Calculated properties

When an O atom (bonded to 2 In and 1 Zn; 2.89 Å from the defect) at an O vacancy holding two H (charge 0; as two H on metals; the missing O was bonded to 2 In and 2 Ga; nearest metals Ga at 1.8 Å, In at 2.1 Å, Ga at 2.4 Å, In at 2.5 Å and In at 3.6 Å) in amorphous InGaZnO4 (cooled at 270 K/ps) is calculated with r²SCAN (remark: not checked against measurements; a learned potential made the glass; with the core hole its sign may differ), the initial-state O 1s core-level binding energy shift relative to the O average in the defect-free film is -0.65 eV and the initial-state O 1s core-level shift (CLS) from the same atom's binding energy in the pristine structure is -0.14 eV.
When AlMe2(OiPr) adsorbed on amorphous SiO2 with 4.1 OH per nm² (coverage 0.69 per nm², intact) is calculated with r²SCAN+rVV10 (remark: this method missed its lab check; one small patch, and a learned potential made the glass; counts from the monomer, though the vapour can be largely dimers; the surface is metastable, as it has a lower form; at best metastable, as a reacted form is lower in r2SCAN+rVV10), the adsorption energy (negative if bound) is -1.89 eV.